Formula; Symmetry; Case; Method; Remark; Calculated E_g^dir [eV]; measured
Ba2HF3(11-20) slab; R3m, No. 160; 6.6-Å-thick slab; PBE+D3(BJ); doubtful; 4.272; -
SiGe(11-20) slab; P-3m1, No. 164; H-capped slab of thickness 7.9 Å; HSE; -; 2.415; -
Li2TaSbO6(11-20) slab; R-3, No. 148; 10.4-Å-thick slab; HSE06@PBE; -; 3.964; -
BeO; P42/mnm; (100) surface, 11.5 Å film; r²SCAN; -; 6.494; bulk BeO (P63mc): band gap = 10.6 eV
MgCdZn2O4(11-20) slab; P3m1, No. 156; 6.5-Å-thick slab; LDA; -; 1.467; -
bismuth indate; Pnma, No. 62; -; GGA-PBE; -; 2.459; -
YScInN3; -; thin (010)-oriented layer, with a thickness of about 7 Å, orientation given in the ordered crystal's own axes; r²SCAN; -; 1.793; -
lithium gallium disulfide(11-20) slab; P3m1, No. 156; 15.2-Å-thick slab; GGA-PBEsol; -; 1.348; bulk LiGaS2 (Pna21): band gap = 4.15 eV
GeSiO4(100) slab; P21, No. 4; 4.4-Å-thick slab; HSE06@PBE; -; 6.232; -
CaLaAlO4(100) slab; I4mm, No. 107; 5.6-Å-thick slab; HSE06@PBE; -; 3.407; -
MoSSe; P-3m1; sheet, 4 layers; optB88-vdW; -; 1.470; -
SnGeN2; Ima2; (010) surface, 7.7 Å film; HSE06+D3(BJ); -; 2.539; -